Computed values

When the initial uptake of MoO2Cl2 with no inhibitor on Ge(100)-(2×1) with H-Ge-Ge-H dimers versus OH-terminated amorphous HfO2 (6.7 groups/nm²) (gas-phase precursor at a pressure of 10 Pa) is calculated with transition-state theory on optB88-vdW//r2SCAN+rVV10 (no better than guessing on published processes) (remark: r2SCAN+rVV10 missed its lab check on sticking probabilities; first steps on ideal surfaces, not a film's selectivity; one patch of a glass that a learned potential made; the limits are for a further step that takes 1 s or no time; this approach missed its lab check on selectivity), the lower bound on log10 of the ratio of the uptake rate on H-terminated Ge to that on HfO2 at 250 °C is -9.8, the lower bound on log10 of the ratio of the uptake rate on H-terminated Ge to that on HfO2 at 400 °C is -8.4, the lower bound on log10 of the ratio of the uptake rate on H-terminated Ge to that on HfO2 at 550 °C is -7.4, the upper bound of log₁₀ of the uptake rate on hydrogen-terminated germanium relative to HfO2 at 250 °C is -7.0, the upper bound of log₁₀ of the uptake rate on hydrogen-terminated germanium relative to HfO2 at 400 °C is -6.3 and the upper bound of log₁₀ of the uptake rate on hydrogen-terminated germanium relative to HfO2 at 550 °C is -5.8.